| compound | space group | functional | permittivity at 633 nm (ε1) | permittivity at 633 nm (ε2) |
|---|---|---|---|---|
| LaMg4Ru | Pmma | DFT (r2SCAN) | -4.4 | 16 |
| Nb2WSi6 | C222 | DFT (r2SCAN) | 25 | 21 |
| La5Rh3In2 | I213 | DFT (r2SCAN) | 6.0 | 16 |
| Ag5BS4 | Pmmn | DFT (r2SCAN) | 9.4 | 3.9 |
| Pt7Ag5 | Pmm2 | DFT (r2SCAN) | -14 | 18 |
| CaAu2Bi | Fm-3m | DFT (r2SCAN) | -11 | 14 |
| Zr3As2 | Pnma | DFT (r2SCAN) | 1.6 | 18 |
| Hf3MoAl8 | R3m | DFT (r2SCAN) | 6.4 | 27 |
| SrCdSi | P6_3/mmc | DFT (r2SCAN) | 6.3 | 29 |
| LaPd4Pt2 | I4/mmm | DFT (r2SCAN) | -2.4 | 19 |
| SrPdCuSbAs | P4/nmm | DFT (r2SCAN) | -3.2 | 5.9 |
| cubic perovskite SrNbO3 | Pm-3m | DFT (r2SCAN) | -1.6 | 0.31 |
| ZrNbCo | Fddd | DFT (r2SCAN) | -3.9 | 26 |
| Mg3RhGa | Cmcm | DFT (r2SCAN) | -6.6 | 21 |
| Sc3Ir4Sn | R-3m | DFT (r2SCAN) | 0.32 | 15 |
| YRh2Zn4 | P4_2/mnm | DFT (r2SCAN) | -7.0 | 22 |
| Ce2Ir2Pb | P4/mbm | DFT (r2SCAN) | -2.3 | 33 |
| Mo4ZnGeC2 | P-6m2 | DFT (r2SCAN) | 1.4 | 22 |
| ZrAl4C4 | P-3m1 | DFT (r2SCAN) | 6.0 | 9.7 |
| SrLa2Zn2Ga2 | R-3m | DFT (r2SCAN) | 3.9 | 39 |
| TaNbMo2 | F-43m | DFT (r2SCAN) | -2.6 | 27 |
| CaIn2Sb2 | P6_3/mmc | r²SCAN+rVV10 | 22 | 9.0 |
| CaZrAs | I4/mmm | DFT (r2SCAN) | 2.0 | 7.1 |
| ScFe2Al4 | I4/mmm | DFT (r2SCAN) | 6.1 | 18 |